DFT results

Q: What does PET-MAD-S 1.6 (machine-learned potential) give for Ag<sub>9</sub>Li (Pmmm) (remark: without LO-TO splitting)?
A: The highest optical phonon frequency at Γ is 303 cm-1.

Q: What does PET-MAD-S 1.6 (machine-learned potential) give for Mg<sub>4</sub>SSe<sub>2</sub>Te (I-42m) (remark: without LO-TO splitting)?
A: The highest optical phonon frequency at Γ is 325 cm-1.